- Fm-3m NiSi2(110) on Im-3m Cr(110): r2SCAN+rVV10 interface separation energy 3.80 J/m^2, shortest distance across the interface 2.48 Å, contact potential difference -0.197 eV
- 2D heterostructure antimony telluride/HfSSe: r2SCAN+rVV10 interlayer binding energy 14.5 meV/Å², interlayer distance 3.49 Å, interface dipole Δ -0.149 eV
- 2D heterostructure gallium(II) sulfide/In2Se3-up: HSE06 with r2SCAN's spin-orbit shift computed band gap E<sub>g</sub> of In<sub>2</sub>Se<sub>3</sub>-up 1.50 eV, computed band gap E<sub>g</sub> of GaS 3.30 eV
- praseodymium oxybromide (001)/gallium arsenide (110) interface, coincidence cell 2: r2SCAN+rVV10 with HSE06 band edges (remark: 4f levels left out) valence band step from GaAs to PrOBr -2.59 eV, conduction band step from GaAs to PrOBr 1.48 eV
- platinum silicide (101) on top of strontium titanate (110): r2SCAN+rVV10 with HSE06 band edges (remark: this method failed a lab check: a barrier's change between two metals on one substrate) electron injection barrier 0.203 eV, hole injection barrier 3.13 eV
- hafnium silicate (100)/Gd<sub>3</sub>BiO<sub>3</sub>(001) interface: r2SCAN+rVV10 with HSE06 band edges (remark: 4f levels left out) valence band step from Gd<sub>3</sub>BiO<sub>3</sub> to HfSiO<sub>4</sub> -6.17 eV, conduction band step from Gd<sub>3</sub>BiO<sub>3</sub> to HfSiO<sub>4</sub> 0.501 eV
- aluminum(100) on top of gold(I) iodide (001): r2SCAN+rVV10 with HSE06 band edges (remark: this method failed a lab check: a barrier's change between two metals on one substrate) electron injection barrier 1.20 eV, hole injection barrier 0.905 eV
- Si<sub>1−x</sub>Ge<sub>x</sub> (x = 0.5)/germanium heterostructure, strained to Si<sub>0.6875</sub>Ge<sub>0.3125</sub> (001): HSE06 + spin-orbit coupling conduction band step from Si<sub>0.5</sub>Ge<sub>0.5</sub> to Ge 0.213 eV, valence band step from Ge to Si<sub>0.5</sub>Ge<sub>0.5</sub> -0.530 eV, computed band gap E<sub>g</sub> of Si<sub>0.5</sub>Ge<sub>0.5</sub> 0.933 eV, computed band gap E<sub>g</sub> of Ge 0.616 eV
- Te<sub>2</sub>SO<sub>7</sub>(010)/strontium selenide (100) stack: r2SCAN+rVV10 interface separation energy 0.230 J/m^2, shortest distance across the interface 2.59 Å, interface dipole Δ 0.0110 eV
- gallium nitride/In<sub>0.0625</sub>Al<sub>0.1875</sub>Ga<sub>0.75</sub>N heterostructure, strained to GaN (0001): HSE06 + spin-orbit coupling conduction band step from GaN to In<sub>0.0625</sub>Al<sub>0.1875</sub>Ga<sub>0.75</sub>N 0.0478 eV, computed band gap E<sub>g</sub> of GaN 3.22 eV, computed band gap E<sub>g</sub> of In<sub>0.0625</sub>Al<sub>0.1875</sub>Ga<sub>0.75</sub>N 3.31 eV
- ruthenium ditelluride (111)/cadmium diarsenide (100) stack: r2SCAN+rVV10 interface separation energy 1.40 J/m^2, shortest distance across the interface 2.43 Å, interface dipole Δ 0.538 eV
- titanium(0001)/Cu<sub>3</sub>Al(100) stack: r2SCAN+rVV10 interface separation energy 3.95 J/m^2, shortest distance across the interface 2.49 Å, contact potential difference -0.313 eV